Calculated properties

Formula & Method & Remark & Result \\
\hline
the reaction SiI2OCH(CH3)2* → CH3CH(CH3)O* + SiI2* on Si/Ti-terminated Ti5Si3(0001) & rev-vdW-DF2 & the saddle has no imaginary mode on a rigid slab & O-Si distance in the transition state (breaking bond) 3.06 Å; net Bader charge on the adsorbate in the transition state -1.46 e; zero-point correction to the forward barrier -0.04 eV \\
dissociation of adsorbed SiCl₂OCH₃ to adsorbed CH₃O and SiCl₂ on Si-terminated HfSi(210) (lattice constants b < c < a) & rev-vdW-DF2 & - & O-Si distance in the transition state (breaking bond) 2.66 Å; magnitude of the transition state's imaginary frequency (rigid slab) 137 cm-1; net Bader charge on the adsorbate in the transition state -0.95 e; zero-point correction to the forward barrier -0.04 eV \\